First-principles data

We ran r²SCAN+rVV10 on diamond(111), with one H on each top C atom, after replacing 4.6 H per nm² by Cl (surface unit cell of 0.88 nm²) (remark: from a provisional projection) and found that its mean Cl-C ICOHP (added Cl bonded to 1 C) is -6.94 eV and its mean Cl-C bond order ICOBI (added Cl bonded to 1 C) is 0.89.